Calculated properties

With HISS, we obtain for InCu3O6 [C2/m] a density of states within about 0.4 eV of the Fermi energy of 0.000 states/eV per atom and a maximum spin magnetic moment on a single atom of 1.151 μB.
Calculations on RbKCl4F2 [P4/mmm] with PBEsol (remark: doubtful) yield a hole effective mass (harmonic mean over directions) of 2.188 m0.
With HSE06, we obtain for the (10-10) surface of Zr6PdTe2 [P-62m] (13.3 Å film) a density of states within about 0.2 eV of the Fermi energy of 0.754 states/eV per atom.
With r2SCAN, we obtain for an Al6Cu2RuW(010) slab [Amm2] (4.3 Å film) (remark: doubtful) a density of states within about 0.2 eV of the Fermi energy of 0.391 states/eV per atom.
Calculations on an InZnMg3(110) slab [C2/m] (8.1 Å film) with SCAN+rVV10 (remark: doubtful: it includes the strain energy of another functional's geometry) yield a surface energy per unit area of 0.90 J/m^2.
With r2SCAN, we obtain for Hf substituting for Ca in Ba3Ca [C2/m] (1 in 8) a density of states within about 0.4 eV of the Fermi energy of 1.645 states/eV per atom.
With HSE06, we obtain for the (010) surface of HgZnSe2 [Cm] (6.2 Å film) a calculated direct gap E_g,dir of 2.003 eV.
With MS-B86bl, we obtain for a BiNa2Fr(100) slab [Pmmn] (8.2 Å film) a density of states within about 0.2 eV of the Fermi energy of 0.455 states/eV per atom.
Calculations on substitutional As on the Sb site in Ga3InP3Sb [Pmm2] (1 in 4) with r2SCANh yield a calculated largest eigenvalue gap in the neighborhood of the Fermi level of 0.996 eV and a calculated HOMO-LUMO energy gap ΔE_HL of 0.996 eV.
Calculations on BiIn3Au9Sb2 [R3] with r2SCAN yield a formation enthalpy of -0.07 eV atom⁻¹.
With HSE06, we obtain for the (11-20) surface of Ca4N2BrI [R-3m] (3.7 Å film) a calculated electronic band gap of 2.04 eV.
Calculations on SrLi2Se2 [P-3m1] with SG4 yield an average electron effective mass of 0.61 m0.